Simulation summary

When the band of the Si-N stretch of NH2 bonded to Si (mixed with the motion of the slab's own bonds; 3 modes per cell) at the reacting site before the step N-H* + MoO2Cl2 → N-MoO2Cl* + HCl on Si(100)-(2×1), with one NH2 and one H on each dimer, and every NH2 on the same side of the row (1.2 nm² cell) is calculated with GGA-PBEsol (remark: not checked against measurements), the absolute IR intensity A per cell (E-field perpendicular to the surface) is 30 km/mol.
When the band of the Si-N stretch of NH bonded to Hf and Si (mixed with the motion of the slab's own bonds; bend of NH bonded to Hf and Si; one mode per cell) at the reacting site after the step N-H* + Hf(NEtMe)4 → N-Hf(NEtMe)3* + HNEtMe on α-cristobalite SiO2(101) with 4.9 NH2 per nm² (1.6 nm² cell) is calculated with GGA-PBEsol (remark: not checked against measurements; one of several forms of this termination; the product may have lower forms), the absolute IR intensity A per cell (E-field perpendicular to the surface) is 130 km/mol.